ClCrO (space group Pmmn) / r2SCAN+U+rVV10 / exfoliation energy normalised by in-plane area 15.2 meV Å⁻²
Cd₂In₂Se₅ (space group Pm) / r2SCAN+rVV10 / exfoliation energy normalised by in-plane area 16.9 meV Å⁻² / exfoliation energy without dispersion correction 3.4 meV Å⁻²